DFT results

Ge hopping along Ge(for Si⁴⁺)-S(for O)-Si⁴⁺ in amorphous SiO2, model G (across 21: Si-O-Si 130°) was studied in PET-MAD (a learned potential), where its energy change in the hop equals 1.26 eV and its migration barrier equals 1.58 eV. Within MP2 (PySCF), the insertion Ga(SH) + H3Si–SnH3 → H3Si–Ga(SH)–SnH3 is found to have an insertion barrier of 90.67 kJ/mol and a reaction energy of -72.69 kJ/mol. the Ru(21-30) GB with C_i at site 3 was studied in PET-MAD (a learned potential), where its segregation energy per defect equals -0.957 eV and its excess volume equals 0.403 Å. a Σ13(320) grain boundary in Cu with S for its roomy atom, in a 2-fold cell was studied in PET-MAD (a learned potential), where its segregation energy per defect equals -0.293 eV, its boundary energy equals 0.731 J/m² and its excess volume equals 0.615 Å.